formula, symmetry, system, functional, remark, result
normal spinel magnesium aluminate, -, point defect Be_{Mg}, r2SCAN with HSE06 band edges + a polaron self-interaction correction, the host's gap may be too narrow, trap level E_t − E_v (+/0) 1.16 eV; donor ionization energy (+/0) 6.02 eV
wurtzite GaN, P63mc, "P on N's site next to interstitial F, net spin 1 μB at charge +2 and 0 μB at charge +1, in a metastable form at charge +1", HISS, it has rearranged away from the named sites; one charge is never the lowest (negative U); this method missed its lab check, trap level E_t − E_v (2+/+) 2.03 eV; trap depth E_c − E_t (2+/+) 2.02 eV
Mg3CdTe4, P-43m, "Cu on Cd's site, an ordered alloy", r2SCAN+rVV10 with HSE06 band edges, "spin-orbit coupling matters here, and is left out; less sure for a partly filled d or f shell; the host's gap may be too narrow; this method missed its lab check", trap level E_t − E_v (+/0) 0.26 eV; donor ionization energy (+/0) 2.49 eV; acceptor ionization energy (0/-) 0.89 eV; trap depth E_c − E_t (0/-) 1.86 eV
MgZnO₂, Pmc2₁, "point defect Ce_{Zn}, chemically ordered alloy", r2SCAN with HSE06 band edges, less sure for a partly filled d or f shell; an unsure finite-size correction; the host's gap may be too narrow; not checked against measurements, trap level E_t − E_v (2+/+) 2.09 eV; trap depth E_c − E_t (2+/+) 1.78 eV
HZO, Pc, "point defect Ta_{Hf}, overall spin moment 0 μB when the defect charge is +1, 1 μB when it is 0", HISS, this method missed its lab check, trap level E_t − E_v (+/0) 5.17 eV; donor ionization energy (+/0) 1.33 eV
α-Ga2O3, R-3c, interstitial Ar, HSE06, the carriers may be the host's own; a lower state may be missing; the host's gap may be too narrow; this method missed its lab check, trap level E_t − E_v (2+/0) 2.58 eV; trap depth E_c − E_t (2+/0) 2.06 eV
indium atom replacing selenium in a free-standing 1T-PtSe₂ monolayer, -, -, r2SCAN+rVV10 + spin-orbit coupling, an unsure charge correction; such values missed their lab check, trap level E_t − E_v (-/2-) 2.04 eV; trap depth E_c − E_t (-/2-) -0.64 eV; vacuum-aligned ε(-1/-2) -3.71 eV
C-type dysprosium oxide, -, point defect Bᵢ, r2SCAN with HSE06 band edges, a lower state may be missing; the host's gap may be too narrow; 4f levels left out, trap level E_t − E_v (0/2-) 4.90 eV; trap depth E_c − E_t (0/2-) 0.55 eV